We ran PBEsol on rescaled r2SCAN geometries on a free-standing 0.7 nm thick (10-10) film of Ru (P6<sub>3</sub>/mmc, No. 194) (6 atomic layers thick, both surfaces Ru-terminated and cut 0.78 Å above the subsurface layer, top surface covered by an ordered N overlayer of 8.7 atoms nm⁻²) (remark: this method missed its lab check on elements' work functions) and found that its (Φ<sub>top</sub> + Φ<sub>bottom</sub>)/2 is 5.28 eV.
When the CH<sub>3</sub>C/ZrSi<sub>2</sub>(021) adlayer (Si-terminated substrate, axes c < a < b) (A = 0.92 nm²) is calculated with rev-vdW-DF2 (remark: the surface itself rearranges), the work function at an adsorbate density of 8.7 nm⁻² is 3.66 eV, the mean Bader charge per adsorbate at 8.7 per nm² is -1.65 e, the work function at an adsorbate density of 9.8 nm⁻² is 3.52 eV and the mean Bader charge per adsorbate at 9.8 per nm² is -1.66 e.
We ran rev-vdW-DF2 on an adlayer of CO on Co/Si-terminated CoSi(100) (1.17 nm² cell) and found that its work function at an adsorbate density of 11.9 nm⁻² is 5.91 eV and its mean Bader charge per adsorbate at 11.9 per nm² is -0.35 e.
We ran r2SCAN on a free-standing 1.35 nm thick (100) film of Ir (Fm-3m, No. 225) (7 monolayers) (remark: this method missed its lab check on elements' work functions) and found that its work function is 5.65 eV.
When a free-standing 2.33 nm thick (110) film of IrAl intermetallic (Pm-3m, No. 221) (11 monolayers) is calculated with r2SCAN (remark: this method missed its lab check on elements' work functions), the work function is 5.11 eV.
We ran rev-vdW-DF2 on C<sub>2</sub>H<sub>5</sub>(ads) on Pt(111) (A = 1.29 nm²) and found that its work function at an adsorbate density of 7.0 nm⁻² is 4.26 eV, its mean Bader charge per adsorbate at 7.0 per nm² is -0.03 e, its work function at an adsorbate density of 7.8 nm⁻² is 4.17 eV, its mean Bader charge per adsorbate at 7.8 per nm² is -0.04 e, its work function at an adsorbate density of 9.3 nm⁻² is 4.11 eV and its mean Bader charge per adsorbate at 9.3 per nm² is -0.05 e.
We ran rev-vdW-DF2 on an adlayer of atomic Si on Si-terminated PtSi(011) (axes b < a < c) (1.58 nm² cell) (remark: at best metastable in rev-vdW-DF2; lies above a mixture of thinner and denser layers in rev-vdW-DF2) and found that its work function at an adsorbate density of 15.2 nm⁻² is 4.68 eV and its mean Bader charge per adsorbate at 15.2 per nm² is 0.14 e.
When an adlayer of ScCp on Sc/Si-terminated ScSi(010) (axes c < a < b) (A = 1.16 nm²) is calculated with rev-vdW-DF2, the work function at an adsorbate density of 0.9 nm⁻² is 3.02 eV, the mean Bader charge per adsorbate at 0.9 per nm² is 0.05 e, the work function at an adsorbate density of 3.4 nm⁻² is 2.85 eV and the work function at an adsorbate density of 4.3 nm⁻² is 2.91 eV.
We ran r2SCAN on a free-standing 1.27 nm diameter [111] nanowire of Cu (Fm-3m, No. 225) (69 atoms per period) (remark: this method missed its lab check on elements' work functions) and found that its work function is 4.31 eV.
We ran RPBE on rescaled r2SCAN geometries on a free-standing 1.12 nm thick (101) film of CuAl<sub>2</sub> intermetallic (I4/mcm, No. 140) (18-atomic-layer slab, Al-terminated on both sides, unrelaxed spacing of 0.34 Å to the subsurface Cu layer) (remark: this method missed its lab check on elements' work functions; partly reconstructed from the ideal cut) and found that its work function is 4.34 eV.
When an EtCp adlayer on Ni/Si-terminated NiSi(111) (A = 1.16 nm²) is calculated with rev-vdW-DF2 (remark: a forced packing, past saturation), the work function at an adsorbate density of 5.2 nm⁻² is 3.91 eV and the mean Bader charge per adsorbate at 5.2 per nm² is -0.60 e.
We ran r2SCAN+rVV10 on θ-TaN(0001), with a full layer of NH in the places of the next N (0.89 nm² cell) and found that its work function is 2.92 eV.
We ran rev-vdW-DF2 on an adsorbed CHC layer on Mo–N-terminated β-phase Mo<sub>2</sub>N(001) (A = 1.08 nm²) and found that its work function at an adsorbate density of 5.6 nm⁻² is 4.12 eV, its mean Bader charge per adsorbate at 5.6 per nm² is -1.25 e, its work function at an adsorbate density of 6.5 nm⁻² is 4.28 eV, its mean Bader charge per adsorbate at 6.5 per nm² is -1.16 e, its work function at an adsorbate density of 7.4 nm⁻² is 4.26 eV and its mean Bader charge per adsorbate at 7.4 per nm² is -0.98 e.
We ran rev-vdW-DF2 on an atomic F adlayer on the Si/Ti-terminated C54-TiSi<sub>2</sub>(131) surface (a < b < c) (A = 1.11 nm²) (remark: the surface itself rearranges; at best metastable in rev-vdW-DF2) and found that its work function at an adsorbate density of 16.3 nm⁻² is 5.98 eV and its mean Bader charge per adsorbate at 16.3 per nm² is -0.82 e.
We ran r2SCAN on a free-standing 1.26 nm thick (10-10) film of tungsten carbide WC (P-6m2, No. 187) (10-atomic-layer slab, asymmetrically terminated, topmost layer C) (remark: this method missed its lab check on elements' work functions; magnetic here, unlike the bulk, perhaps spuriously) and found that its (Φ<sub>top</sub> + Φ<sub>bottom</sub>)/2 is 5.38 eV.
When an adlayer of Al(CH3) on Mo(110) (1.12 nm² cell) is calculated with rev-vdW-DF2, the work function at an adsorbate density of 8.9 nm⁻² is 4.80 eV, the mean Bader charge per adsorbate at 8.9 per nm² is 0.48 e, the work function at an adsorbate density of 9.8 nm⁻² is 4.78 eV, the mean Bader charge per adsorbate at 9.8 per nm² is 0.47 e, the work function at an adsorbate density of 10.7 nm⁻² is 4.82 eV and the mean Bader charge per adsorbate at 10.7 per nm² is 0.48 e.
We ran rev-vdW-DF2 on an adlayer of acac on Al/Rh-terminated RhAl(110) (1.77 nm² cell, acac: acetylacetonate) and found that its work function at an adsorbate density of 0.6 nm⁻² is 4.40 eV, its mean Bader charge per adsorbate at 0.6 per nm² is -1.10 e, its work function at an adsorbate density of 1.1 nm⁻² is 3.90 eV, its mean Bader charge per adsorbate at 1.1 per nm² is -1.05 e, its work function at an adsorbate density of 1.7 nm⁻² is 3.56 eV and its mean Bader charge per adsorbate at 1.7 per nm² is -0.98 e.
When adsorbed layer of F atoms on Al/Ni-terminated NiAl(110) (A = 0.94 nm²) is calculated with rev-vdW-DF2 (remark: lies above a mixture of thinner and denser layers in rev-vdW-DF2), the work function at an adsorbate density of 10.7 nm⁻² is 5.72 eV and the mean Bader charge per adsorbate at 10.7 per nm² is -0.88 e.
We ran r2SCAN on a free-standing 1.04 nm thick (100) film of RuAl intermetallic (Pm-3m, No. 221) (7-atomic-layer slab, Al termination on both surfaces, ordered O overlayer adsorbed on the upper one at a coverage of 5.6 atoms/nm²) (remark: this method missed its lab check on elements' work functions) and found that its (Φ<sub>top</sub> + Φ<sub>bottom</sub>)/2 is 3.89 eV.
When one Rh atom on free-standing graphene with a trivacancy (where it lands, in a periodic sheet of 69 atoms) is calculated with r2SCAN+rVV10, the WF, atom side is 4.68 eV.
We ran RPBE on rescaled r2SCAN geometries on a free-standing 0.44 nm diameter [100] nanowire of W (Im-3m, No. 229) (3 atoms per period) (remark: this method missed its lab check on elements' work functions) and found that its work function is 3.87 eV.
When an adlayer of PF3 on Co/Si-terminated CoSi2(110) (1.21 nm² cell) is calculated with rev-vdW-DF2, the work function at an adsorbate density of 0.8 nm⁻² is 5.26 eV, the mean Bader charge per adsorbate at 0.8 per nm² is -0.07 e, the work function at an adsorbate density of 1.6 nm⁻² is 5.40 eV, the mean Bader charge per adsorbate at 1.6 per nm² is -0.06 e, the work function at an adsorbate density of 2.5 nm⁻² is 5.49 eV and the mean Bader charge per adsorbate at 2.5 per nm² is -0.06 e.
When a free-standing 0.96 nm diameter [110] nanowire of Rh (Fm-3m, No. 225) (14 atoms per period) is calculated with r2SCAN (remark: this method missed its lab check on elements' work functions; magnetic here, unlike the bulk, perhaps spuriously), the work function is 4.74 eV.
We ran RPBE on rescaled r2SCAN geometries on a free-standing 1.52 nm diameter [100] nanowire of Ta (Im-3m, No. 229) (33 atoms per period) (remark: this method missed its lab check on elements' work functions) and found that its work function is 3.94 eV.